DFT results

Task: estimate the DFT-r2SCAN result for a boron atom occupying a carbon lattice site (site 3 of 3) in TaNb<sub>5</sub>C<sub>6</sub> (R32, #155) (site fraction 1/12).
Answer: substitution energy 0.56 eV

Task: estimate the DFT (LDA) result for a bismuth atom occupying a tellurium lattice site (site 2 of 3) in Mg<sub>3</sub>Cd<sub>2</sub>ZnTe<sub>6</sub> (P-4m2, #115) (site fraction 1/24) (remark: doubtful: it includes the strain energy of another functional's geometry).
Answer: substitution energy 2.14 eV

Q: What does DFT-PBEsol give for a phosphorus atom occupying a nitrogen lattice site in Zr<sub>3</sub>GaN<sub>2</sub> (P6<sub>3</sub>/mmc, #194) (site fraction 1/12)?
A: The substitution energy is 2.41 eV.

Q: What does DFT-HSE06 give for a sulfur atom occupying a nitrogen lattice site in Zr<sub>3</sub>InN<sub>2</sub> (P6<sub>3</sub>/mmc, #194) (site fraction 1/12)?
A: The substitution energy is 1.33 eV.